zirconium trialuminide in I4/mmm, Si_Al defect, Al 4c site, D0_23 structure by DFT-PBEsol (remark: not checked against measurements) => defect formation energy relative to the lowest-energy Si site at the Al-rich limit where a native defect becomes spontaneous 0.04 eV, defect formation energy relative to the lowest-energy Si site at the Zr-rich limit where a native defect becomes spontaneous 0.04 eV, relative formation energy of Si (most stable site = 0) at chemical potentials midway between the two limits 0.04 eV
RhAl in Pm-3m, Si on Al's site by DFT-PBEsol (remark: not checked against measurements) => defect formation energy relative to the lowest-energy Si site at the Rh-rich limit where a native defect becomes spontaneous 0.00 eV, defect formation energy relative to the lowest-energy Si site at the Al-rich limit where a native defect becomes spontaneous 0.00 eV, relative formation energy of Si (most stable site = 0) at chemical potentials midway between the two limits 0.00 eV
nickel monoaluminide in Pm-3m, Si_Al defect by RPBE (remark: not checked against measurements) => defect formation energy relative to the lowest-energy Si site at the Ni-rich limit where a native defect becomes spontaneous 0.00 eV, defect formation energy relative to the lowest-energy Si site at the Al-rich limit where a native defect becomes spontaneous 0.00 eV, relative formation energy of Si (most stable site = 0) at chemical potentials midway between the two limits 0.00 eV
CuAl in C2/m, Si_Cu defect, Cu sublattice 4i, first neighbor Al, first-neighbor distance 2.38 Å, cell choice β = 125° by RPBE (remark: not checked against measurements) => defect formation energy relative to the lowest-energy Si site at the Cu-rich limit where a native defect becomes spontaneous 0.79 eV, defect formation energy relative to the lowest-energy Si site at the Al-rich limit where a native defect becomes spontaneous 0.16 eV, relative formation energy of Si (most stable site = 0) at chemical potentials midway between the two limits 0.40 eV